Sc2CoGa (space group Fm-3m), (110) surface, 9.0 Å film
functional: SOGGA
remark: not the ground state
D(E) averaged from about 0.2 eV below to about 0.2 eV above E_F: 0.791 states/eV per atom
largest local spin magnetic moment μ_spin: 0.000 μ_B

hexagonal GaHf6P2 (space group P-62m, hexagonal)
functional: HISS
D(E) averaged from about 0.2 eV below to about 0.2 eV above E_F: 0.200 states/eV per atom

Rh3CuZn2, (010) film, about 13 Å thick ({110} on the underlying cubic axes), with Au for the outermost Cu
functional: HSE06
D(E) averaged from about 0.2 eV below to about 0.2 eV above E_F: 0.641 states/eV per atom

orthorhombic Sn2In3Au3 (space group Pmm2, orthorhombic), (110) slab, slab thickness = 9.5 Å
functional: HSE06
D(E) averaged from about 0.2 eV below to about 0.2 eV above E_F: 0.313 states/eV per atom

rhombohedral GaCu2RhSc4 (space group R-3m, rhombohedral), (10-10) slab, slab thickness = 6.6 Å
functional: HSE06
D(E) averaged from about 0.2 eV below to about 0.2 eV above E_F: 0.472 states/eV per atom

BaSrAg2Zn2 (space group P-3m1)
functional: r²SCAN+SOC
D(E) averaged from about 0.2 eV below to about 0.2 eV above E_F: 0.607 states/eV per atom

cubic ZnPdRhY (space group F-43m, cubic)
functional: PBEsol
D(E) averaged from about 0.2 eV below to about 0.2 eV above E_F: 0.520 states/eV per atom
avg. Fermi velocity v_F: 4.262 10⁵ m/s

monoclinic NiTa2Si2 (space group C2/m, monoclinic), (001) slab, slab thickness = 8.0 Å
functional: TASK
D(E) averaged from about 0.2 eV below to about 0.2 eV above E_F: 0.368 states/eV per atom